Simulation summary

TiSiC2 in P3m1 (P3m1 order with 12% unlike pairs) was studied in PET-OMat-S (machine-learned potential), where its formation energy equals -0.2 eV per atom. Within r²SCAN, AgCdF6Fe in P321 is found to have a maximum local spin moment of 4.290 μ_B. Within LAK, Ge3Si4Sn in Pmm2 is found to have a mean atomic volume of 24 Å³ per atom. Cr2WTa3C6 in P3 was studied in r²SCAN, where its DOS within ~0.4 eV of E_F equals 0.381 states/eV per atom. Within PBEsol0, B2NSb in P-6m2 is found to have a calculated E_g of 0.0 eV. cubic barium zirconate in Pm-3m (-1.2% (110) biaxial strain) was studied in PET-MAD-S 1.6+D3(BJ) (machine-learned potential), where its strain-induced change in total energy equals 4.304 meV per atom and its avg. in-plane stress (+ = tension) equals -4.010 GPa. Within SevenNet-l3i5+D3(BJ) (machine-learned potential), Al3InN4 in Amm2 (ordered Imm2 structure) is found to have a mean atomic volume of 12 Å³ per atom. Within GGA-PBE, Ge3HfO8 in C2/m is found to have a mean atomic volume of 10 Å³ per atom.